We ran r2SCAN+rVV10 with HSE06 band edges on the orthorhombic PtO2 (010)/cubic Cs2GeF6 (110) heterojunction and found that its valence band offset ΔE_v (positive if lower in Cs2GeF6) is 3.96 eV and its conduction band offset ΔE_c (positive if lower in Cs2GeF6) is -2.72 eV.